Calculated properties

* amorphous InGaZnO4 (cooled at 270 K/ps), Zn atom (bonded to 4 O; to 5 O without the defect; 2.36 Å from the defect) at an O vacancy (charge +2; the missing O was bonded to 2 In and 2 Zn; nearest metals In at 2.4 Å, Zn at 2.4 Å, In at 2.4 Å, Zn at 2.5 Å and Zn at 3.2 Å): LAK on r²SCAN geometries (remark: such values missed their lab check; a learned potential made the glass) ⁶⁷Zn C_Q 20.6 MHz